Simulation summary

| formula | case | functional | remark | harmonic O-H stretching frequency [cm-1] | r(O–H) [Å] | QB(H) [e] |
|---|---|---|---|---|---|---|
| interstitial H in amorphous In-Ga-Sn oxide (In:Ga:Sn = 4:1:1) | charge -1, as a hydroxyl whose O is bonded to Ga at 2.06 Å, In at 2.27 Å, with the next O 1.82 Å from H | r²SCAN | a learned potential made the glass; this method's wavenumbers just missed their lab check | 3234 | 0.991 | 0.60 |
| interstitial H in amorphous In-Ga-Zn oxide (In:Ga:Zn = 2:1:1) | charge +1, as a hydroxyl whose O is bonded to In at 2.13 Å, In at 2.39 Å, In at 2.57 Å, with the next O 2.67 Å from H | r²SCAN | a learned potential made the glass; this method's wavenumbers just missed their lab check | 3708 | 0.968 | 0.56 |
| interstitial H in amorphous In-Ga-Zn oxide (In:Ga:Zn = 10:1:1) | charge +1, as a hydroxyl whose O is bonded to In at 2.16 Å, In at 2.29 Å, In at 2.46 Å, with the next O 2.58 Å from H | r²SCAN | a learned potential made the glass; this method's wavenumbers just missed their lab check | 3663 | 0.972 | 0.60 |
| hydrogen interstitial (H_i) in a-In-Ga-Zn-O with In:Ga:Zn = 1:3:2 | +1 charge state, Ga–OH–In hydroxyl, d(Ga–O) = 1.86 Å, d(In–O) = 2.13 Å, d(H···O) = 2.19 Å to the next O | r²SCAN | a learned potential made the glass; this method's wavenumbers just missed their lab check | 3607 | 0.973 | 0.61 |
| hydrogen interstitial (H_i) in a-In-Ga-Zn-O with In:Ga:Zn = 2:1:3 | total charge +1, hydroxyl with metal–O distances 1.98 Å (Zn), 2.17 Å (In), 2.19 Å (Zn), H lying 1.49 Å from the nearest other O | r²SCAN | a learned potential made the glass; this method's wavenumbers just missed their lab check | 2744 | 1.013 | 0.62 |
| H interstitial in amorphous In-Zn-O (In:Zn = 1:3) | charge +1, hydroxyl O bonded to Zn at 1.91 Å and In at 2.16 and 2.17 Å, next O at 1.34 Å from H | r²SCAN | a learned potential made the glass; this method's wavenumbers just missed their lab check | 1782 | 1.073 | 0.62 |
| H interstitial in amorphous Sn-Zn-O (Sn:Zn = 1:2) | -1 charge state, Zn–OH–Sn hydroxyl, d(Zn–O) = 1.99 Å, d(Sn–O) = 2.15 Å, d(H···O) = 1.69 Å to the next O | r²SCAN | a learned potential made the glass; this method's wavenumbers just missed their lab check | 3421 | 0.978 | 0.61 |
| interstitial hydrogen in low-density amorphous InGaZnO4 (5.24 g/cm³) | charge -1, hydroxyl O bonded to Zn at 2.01 Å and In at 2.26 and 2.29 Å, next O at 2.28 Å from H | r²SCAN | a learned potential made the glass; this method's wavenumbers just missed their lab check | 3636 | 0.972 | 0.58 |